a shorted capacitor of wurtzite Al0.67Sc0.33N (0001) between Ti-ended TiN(111) electrodes, 8 cation planes thick, ordered alloy with zigzag chains of the rarer cation, rock-salt TiN strained to fit the film, abrupt single-domain model, with Ta in place of the metal of the electrode's first plane at its top interface, polarized toward the top interface by r²SCAN+rVV10 (remark: the same calculation in HSE06 missed its lab check; the electrode is strained by up to 5.6%) -> electron SBH at the interface on the tail side of the polarization vector 0.68 eV, electron injection barrier at the electrode to which the polarization points 1.56 eV, Schottky barrier for holes Φ_Bp (P away from the contact) 2.69 eV, E_F − E_V at the interface that the polarisation points towards 1.81 eV